crystal	case	functional	remark	result
cubic In2O3	Br_O, charge +1, atom: O with 4 In at 2.07 to 2.24 Å, 4.4 Å from the defect	PBEsol ΔSCF on r²SCAN geometries	such values missed their lab check	O 1s core-level binding energy shift from the defect-free crystal 0.66 eV
orthorhombic HfO2(100) film on an amorphous SiO2 substrate	added O atom (bonded to 2 Si at 1.60 Å with an angle of 136°; 6.1 Å into the amorphous SiO2 from the interface) at interstitial O (charge 0; 6.2 Å into the amorphous SiO2 from the interface) in a stack	PBEsol ΔSCF on HSE06 geometries	atoms' shifts narrowly missed their lab check; one small model of the interface; includes this model's interface dipole	core-level O 1s binding-energy shift (relative to the mean line inside the orthorhombic HfO2 without the defect) 2.01 eV; initial-state part of the O 1s shift (relative to the mean line inside the orthorhombic HfO2 without the defect) 0.29 eV; final-state contribution to the O 1s core-level shift relative to the average line inside defect-free orthorhombic HfO2 1.72 eV
amorphous InGaZnO4	O atom (neighbours Ga at 1.86 Å (which has 4 O), Ga at 1.87 Å (4 O), Ga at 2.05 Å (5 O), Zn at 2.17 Å (4 O)), defect-free, quenched sample 7	HSE06 ΔSCF on r²SCAN geometries	not checked against measurements; a learned potential made the glass	O 1s XPS binding energy shift vs. the mean over O atoms in the defect-free film 0.76 eV
amorphous HfO2 between TiN(001) electrodes with 5.2 more O per nm²	O atom (bonded to 1 Si at 1.66 Å and 2 Hf at 2.09 to 2.17 Å; bonded to the added Si; 3.9 Å into the amorphous HfO2 from the electrode's outer plane) at Si on Hf's site (3.1 Å into the amorphous HfO2 from the electrode's outer plane) in a stack	r²SCAN ΔSCF	atoms' shifts narrowly missed their lab check; one small model of the interface; the stack has a lower, rebuilt form; the shift's zero is unsure by a few tenths of an eV	O 1s core-level shift (CLS) referenced to the average binding energy 3 to 5.5 Å from the metal in amorphous HfO2 with the defect absent 0.34 eV
amorphous In-Ga-Zn-O (In:Ga:Zn = 5:1:3)	O atom (of a hydroxyl; neighbours In at 2.18 Å (which has 6 O), Zn at 2.20 Å (6 O), In at 2.25 Å (6 O); H at 0.978 Å; 0.98 Å from the defect) at interstitial H (charge +1; as a hydroxyl; nearest metals In at 2.6 Å, Zn at 2.6 Å, In at 2.6 Å, In at 2.6 Å and In at 2.7 Å)	r²SCAN ΔSCF	a learned potential made the glass; without the cell's charged background, about 0.2 eV higher per unit of positive charge	O 1s XPS binding energy shift vs. the mean over O atoms in the defect-free film 1.50 eV
In-Ga-O in the amorphous phase (In:Ga at. ratio 3:1)	O atom (neighbours In at 2.07 Å (which has 6 O), In at 2.15 Å (6 O), In at 2.26 Å (6 O)), defect-free, melt-quenched sample 2	HSE06 ΔSCF on r²SCAN geometries	not checked against measurements; a learned potential made the glass	O 1s XPS binding energy shift vs. the mean over O atoms in the defect-free film -0.75 eV
HfO2/SiO2 on Si(001) (model 2)	O atom (bonded to 2 Si at 1.64 to 1.65 Å with an angle of 133°; 2.6 Å into the amorphous SiO2 from the Si/SiO2 interface at the channel's upper face) in a stack	HSE06 ΔSCF	atoms' shifts narrowly missed their lab check; one small model of the interface	O 1s binding energy shift with respect to the average peak position within the amorphous SiO2 on the upper surface of the channel -0.23 eV
clean monoclinic ZrO2(-111) slab	O atom (in HO2; bonded to O, and to 2 Zr of the surface) of reacted H2O2 (split into HO2 (on Zr) and H (on O)), θ = 0.75 nm⁻²	PBEsol ΔSCF on r²SCAN+rVV10 geometries	not checked against measurements; other products may be lower; less sure, as electrons probably drifted into a level that the hole pulls down	O 1s binding energy shift relative to the O atom bonded to H and O in gas-phase H2O2 -3.70 eV
SiO2 on Si(001) under 1.5% biaxial tension	O atom (bonded to 2 Si at 1.63 to 1.65 Å with an angle of 132°; 3.4 Å from the defect's centre; 1.7 Å into the amorphous SiO2 from the interface) at an O vacancy (charge 0; 0.3 Å into the Si from the interface) in a stack	r²SCAN ΔSCF on HSE06 geometries	atoms' shifts narrowly missed their lab check; one small model of the interface	O 1s binding energy shift relative to the average inside the defect-free amorphous SiO2 -0.79 eV
dried amorphous SiO2, with strained, exposed Si and 1.4 free OH per nm²	O atom (bonded to P, and to Si of the surface) of intact adsorbed BuPO3H2, coverage 0.69 per nm²	HSE06 ΔSCF on r²SCAN+rVV10 geometries	not checked against measurements; one small patch, and a learned potential made the glass; the surface is metastable, as it has a lower form; at best metastable, as a reacted form is lower	core-level O 1s binding-energy shift (relative to O bonded to P in gaseous BuPO3H2) 2.38 eV
hydroxylated monoclinic HfO2(-111) surface (2.3 terminal OH/nm², 2.3 bridging OH/nm²)	O atom (bonded to C, and to Hf of the surface; one of 2 alike) of intact adsorbed tricarbonyl(2,3-dimethylbutadiene)ruthenium, θ = 0.76 nm⁻²	r²SCAN ΔSCF on r²SCAN+rVV10 geometries	not checked against measurements	core-level O 1s binding-energy shift (relative to O bonded to C in gaseous Ru(dmbd)(CO)3) 0.02 eV; initial-state part of the O 1s shift (relative to O bonded to C in gaseous Ru(dmbd)(CO)3) 1.07 eV; final-state (screening) part of the O 1s shift (relative to O bonded to C in gaseous Ru(dmbd)(CO)3) -1.05 eV
sandwich of m-phase HfO2(010) between tungsten (110) slabs (oxygen content raised by 5.6 atoms per nm²)	O atom (bonded to 3 W at 2.06 to 2.23 Å and 1 Hf at 2.06 Å; 1.2 Å outside the electrode's outer plane) in a stack	r²SCAN ΔSCF	atoms' shifts narrowly missed their lab check; one small model of the interface; the shift's zero is unsure by a few tenths of an eV	O 1s peak shift towards higher binding energy from the average position in monoclinic HfO2(010) at 3 to 5.5 Å from the metal surface 0.31 eV